Calculated properties

PBEsol predicts that the band of the Hf-O stretch of O bonded to three Hf and Mo (mixed with the Mo-O stretch of O bonded to three Hf and Mo; one mode per cell) at the reacting site after the step MoCl5 → MoCl4* + Cl* on bare monoclinic HfO2(-111) (1.3 nm² cell) (remark: the product may have lower forms) has an average length of the stretching bonds of 2.124 Å.
PBEsol predicts that the band of the antisymmetric C-H stretch of CH3 bonded to O (6 modes per cell) at the reacting site before the step O-Hf(OMe)3* + H2O → O-Hf(OH)(OMe)2* + MeOH (earlier: Hf(OMe)4 monomer binds at O-H and loses OMe as MeOH) on α-cristobalite SiO2(101) with 4.9 single silanols per nm² (1.6 nm² cell) has an average length of the stretching bonds of 1.106 Å.
HSE06-D3(BJ) predicts that the band of the Si-N stretch of NH bonded to Ru and Si (one mode per cell) at the reacting site after the step N-H* + RuCp2 → N-Ru(C5H5)* + CpH on β-Si3N4(0001) with 6.0 NH2 and 6.0 NH per nm² (1.5 nm² cell) (remark: the product may have lower forms) has an average length of the stretching bonds of 1.696 Å.
r2SCAN+rVV10 predicts that the band of the symmetric Si-C stretch of CH3 bonded to Si (one mode per cell) at the reacting site before the step SiMe3* → SiMe2* + Me* (earlier: SiMe3(NMe2) dissociates at its bond to NMe2) on clean Ir(111) surface (1.0 nm² cell) has an average length of the stretching bonds of 1.887 Å and a Cartesian force constant of the bonded pair projected onto the bond axis of 13.1 eV/Å².
PBEsol predicts that the band of the antisymmetric C-H stretch of CH3 bonded to Si (6 modes per cell) at the reacting site after the step SiMe3(NMe2) → SiMe3* + NMe2* on clean Cu(100) surface (1.0 nm² cell) (remark: the product may have lower forms) has an average length of the stretching bonds of 1.105 Å.
r2SCAN+rVV10 gives the band of the O-H stretch of hydrogen-bonded OH bonded to Ga and In (one mode per cell) at the reacting site after the step O-AlCl2* + H2O → O-AlCl(OH)* + HCl (earlier: AlCl3 monomer binds at O-H and loses Cl as HCl) on amorphous InGaZnO4 slab bearing 6.9 OH per square nanometer of surface (1.2 nm² cell) (remark: one small patch, and a learned potential made the glass; the product may have lower forms) an average length of the stretching bonds of 0.989 Å and a H···O hydrogen-bond length of 1.70 Å.
r2SCAN+rVV10 predicts that the band of the antisymmetric Si-Cl stretch of Cl bonded to Si (one mode per cell) at the reacting site after the step SiHCl3(g) → SiHCl2* + Cl* (at two bonded surface atoms (bare Ge and bare Ge)) on H-terminated Si(110) (apart from the reaction site) (1.3 nm² cell) (remark: the product may have lower forms) has an average length of the stretching bonds of 2.049 Å and a Cartesian force constant of the bonded pair projected onto the bond axis of 14.8 eV/Å².
rev-vdW-DF2 predicts that the band of the symmetric Ru-O stretch of OH bonded to three Ru (one mode per cell) at the reacting site after the step H2O → OH* + H* (H2O dissociates at a bond to H) on clean Ru(0001) surface (1.0 nm² cell) (remark: the product may have lower forms) has an average length of the stretching bonds of 2.177 Å.
r2SCAN+rVV10 gives the band of the O-H stretch of hydrogen-bonded OH bonded to two Al and Ru (the higher in wavenumber of 2 such; one mode per cell) at the reacting site after the step O-H* + Ru(EtCp)2 → O-Ru(EtCp)* + EtCpH on hydroxyl-terminated α-Al2O3(0001) (15.3 μ-OH/nm²) (1.4 nm² cell) (remark: the product may have lower forms) an average length of the stretching bonds of 0.968 Å, a Cartesian force constant of the bonded pair projected onto the bond axis of 45.1 eV/Å² and a H···O hydrogen-bond length of 1.94 Å.